compound  symmetry  method  average distance from Lu to its 6 nearest neighbors [Å]
IrSc2Lu4O12  #1  HSE06 hybrid DFT  2.238
ScLu3CS3  #38  r2SCAN meta-GGA  2.639
LuSc3CS3  Amm2  r2SCAN meta-GGA  2.610